First-principles data

| compound | space group | system | functional | remark | ΔEf [eV] |
|---|---|---|---|---|---|
| GeSi3 | P21/m | neutral Ge vacancy (next to 3 Ge and 1 Si), 32-atom cell, Ge-rich | MACE-MPA-0 (machine-learned potential) | - | 2.18 |
| ScAuGe | P63mc | neutral Sc-on-Ge antisite, 36-atom cell, from the pure elements | rev-vdW-DF2 | doubtful: it includes the strain energy of another functional's geometry | 1.58 |